Simulation summary

Calculations on matlockite-type strontium fluorobromide (P4/nmm) (at T = 300 K) with r²SCAN yield a median MFP of heat-carrying phonons of 7.7 nm, a median speed of heat-carrying phonons of 2.0 km/s and a median lifetime of heat-carrying phonons of 4.2 ps.